Computed values

Compound  Space group  System  Functional  Remark  Ionisation energy calculated with HSE06 [eV]  Depth of the HSE06 conduction band minimum below the vacuum level [eV]
TbCsBr$_{4}$ (010) surface  P$\bar{1}$, No. 2  against: Si  HSE06, as a correction to r²SCAN+rVV10  about 0.7 eV more on a face of like energy; 4f levels left out  7.31  2.40